First-principles data

| Formula | Space group | System | Theory | Remark | Result | measured |
|---|---|---|---|---|---|---|
| Ag2 Al7 Ca3 | R-3m | - | r2SCAN | - | formation energy -0.34 eV per atom | - |
| Ag4 Cd1 In1 | F-43m | (311) surface plane | r2SCAN | perhaps lowered by a distortion | surface energy 0.67 J/m² | - |
| Mo7 Nb9 | Pm-3m | - | r2SCAN | - | bulk modulus 218 GPa | - |
| In1 Na1 Te4 Zn2 | I-4 | - | r²SCAN+rVV10 | - | volume 32.3 Å³ per atom | - |
| In1 N1 Ti2 | P63/mmc | - | isotropic Eliashberg theory in r²SCAN | - | superconducting temperature by isotropic Eliashberg theory in r2SCAN 1.0 K | superconducting temperature 7.3 K (Cr2AlC type, polycrystal, resistivity) |
| C1 N2 Zr6 | P42/mnm | - | r2SCAN | - | bulk modulus 177 GPa | - |
| Al2 P4 Sr3 | C2/c | - | r2SCAN | - | formation energy -1.19 eV per atom | - |
| Mg2SeS | R3m | - | r2SCAN | - | lattice thermal conductivity along a at 300 K by the Boltzmann equation in r2SCAN 22.38 W/(m K); lattice thermal conductivity along b at 300 K by the Boltzmann equation in r2SCAN 22.38 W/(m K); lattice thermal conductivity along c at 300 K by the Boltzmann equation in r2SCAN 15.02 W/(m K); free path beyond which half of the heat is carried at 300 K by the Boltzmann equation in r2SCAN 76.8 nm; mean lattice thermal conductivity with one isotope of each element at 300 K by the Boltzmann equation in r2SCAN 21.35 W/(m K); share of the heat-carrying phonons' scattering that is by four-phonon collisions at 300 K by the Boltzmann equation in r2SCAN 10.7 % | - |